Calculated properties

HSE06 on r²SCAN geometries predicts that an O atom (bonded to 1 In, 1 Ga and 1 Zn; to 2 In, 1 Ga and 1 Zn without the defect; 2.34 Å from the defect) at an O vacancy (charge +2; the missing O was bonded to 1 In, 1 Ga and 2 Zn; nearest metals Zn at 2.2 Å, Zn at 2.4 Å, In at 2.4 Å, Ga at 3.0 Å and In at 3.6 Å) in amorphous InGaZnO4 (remark: such values missed their lab check; a learned potential made the glass; includes a lasting rearrangement of the glass) has an oxygen-17 quadrupolar coupling C_Q of 6.23 MHz.